First-principles data

When the (001) facet of Ta3Au2 (I4/mmm) (15.2 Å film) is calculated with HSE, the electronic DOS in a window of about ±0.2 eV centered on the Fermi energy is 0.607 states/eV per atom.
We ran GGA-PBEsol on the (11-20) facet of hexagonal La2O2S (6.0 Å film) and found that its E_vac − E_VBM is 4.03 eV.
When Si substituting for Ge in SrMgIrGe2 (I-4m2) (1 in 10) is calculated with r2SCAN+SOC, the electronic DOS in a window of about ±0.4 eV centered on the Fermi energy is 0.513 states/eV per atom.
We ran HSE on the (110) facet of MgScAu2 (Fm-3m) (11.7 Å film) and found that its calculated E_gap is 0.00 eV.
When Au_i^{×} in MgAu5Bi (P4/mmm) (28-atom cell) is calculated with OFR2, the electronic DOS in a window of about ±0.4 eV centered on the Fermi energy is 0.336 states/eV per atom.
We ran GGA-PBEsol on the (110) facet of double perovskite CaHe2ZrF6 (9.0 Å film) and found that its conduction band minimum below the vacuum level is 3.35 eV.
When the (100) facet of BeAg2SnS4 (I-42m) (5.2 Å film) is calculated with HISS, the E_vac − E_VBM is 6.31 eV.
We ran HSE on CaAgTaS4 (Cmcm) and found that its calculated maximum gap around the Fermi energy is 2.787 eV and its calculated HOMO-LUMO gap is 2.787 eV.
We ran GGA-PBEsol on Ag_Hg in TlHgAsS3 (Cmce) (1 in 4) and found that its energy of substitution is 0.63 eV.
We ran v2-sregTM on SrPt3P (Pm) and found that its electronic DOS in a window of about ±0.4 eV centered on the Fermi energy is 0.498 states/eV per atom.
When the (110) surface of Ni4CuAl3 (P4/mmm) (6.1 Å film) is calculated with HSE (remark: doubtful: it includes the strain energy of another functional's geometry), the E_surf is 1.70 J/m2.
We ran GGA-PBEsol on a neutral O vacancy (site 2 of 4) in LiNiSO4F (P-1) (32-atom cell) and found that its net μ_spin per cell is 0.000 μ_B and its maximum local spin moment is 1.607 μ_B.
When Ni2PtAg5 (Cmmm) is calculated with EAM (force field), the bulk modulus is 132 GPa.
We ran mBEEF on Y2Ga6As7N (Amm2) (remark: doubtful: it includes the strain energy of another functional's geometry) and found that its formation enthalpy is -0.44 eV atom⁻¹.
We ran rVV10 on a 2D slab of CuAsF5 (C2/c) (1 layer) (remark: not the ground state) and found that its cleavage energy is 0.32 J/m2.
We ran GGA-PBEsol on Pb7S4Se3 (C2/m) and found that its calculated HOMO-LUMO gap is 0.167 eV and its calculated maximum gap around the Fermi energy is 0.290 eV.
When V_O^{×} (site 1 of 4) in NaAuS2O8 (P2_1/c) (48-atom cell, from the pure elements) is calculated with HSE, the E_form is 2.38 eV.
When Bi_Cd in chalcopyrite CdSnAs2 (1 in 8) is calculated with r²SCAN, the cell length a is 6.217 Å, the c is 12.09 Å, the average bond length at the dopant site (4 nearest neighbors) is 2.862 Å and the atomic volume change ΔΩ/Ω_0 is 2.653 %.
When a (100) film of TaGeSb (about 7 Å thick (on the ordered crystal's own axes), with V for the outermost Ta) is calculated with DFT-LDA, the electronic DOS in a window of about ±0.2 eV centered on the Fermi energy is 0.684 states/eV per atom, the spin polarisation in the vicinity of the Fermi level is 5.98 % and the maximum local spin moment is 1.234 μ_B.
When Ti_Hf (site 2 of 3) in Hf3TaN4 (Pmm2) (1 in 12) is calculated with r2SCAN+SOC, the energy of substitution is 0.07 eV.
When a (110)-cut slab of Sr4Mg3Ag (about 11 Å thick (on the ordered crystal's own axes), with Eu for the outermost Sr) is calculated with HSE, the workfunction is 2.79 eV.
We ran r2SCAN+SOC on the (0001) facet of Au2Sb (P6_3/mmc) (17.1 Å film) and found that its workfunction is 4.71 eV.
We ran r²SCAN on W substituting for Ti (14-fold site) in Ti2Pt2Cu2InAl (P-4m2) (1 in 8) and found that its cell length a is 4.332 Å, its c is 6.411 Å, its average bond length at the dopant site (14 nearest neighbors) is 2.914 Å and its atomic volume change ΔΩ/Ω_0 is -0.035 %.
We ran GGA-PBEsol on Hf2Ni2Sn (P4_2/mnm) and found that its formation enthalpy is -0.61 eV atom⁻¹.